At the Boltzmann equation in PBEsol level, chalcopyrite BeGeP2 (temperature: 300) shows a PBEsol-BTE ⟨κ_lat⟩ at 300 K of 57.46 W/m·K, a smallest eigenvalue of κ_lat (PBEsol, phonon BTE, T = 300 K) of 57.15 W/m·K, a max/min anisotropy ratio of κ_lat at 300 K from Boltzmann transport calculations using the PBEsol functional of 1.02, a mean relative phonon linewidth at 300 K (BTE, PBEsol) of 0.24 % and an interband tunnelling share of κ_lat at 300 K (Boltzmann equation, PBEsol functional) of 0.33 %.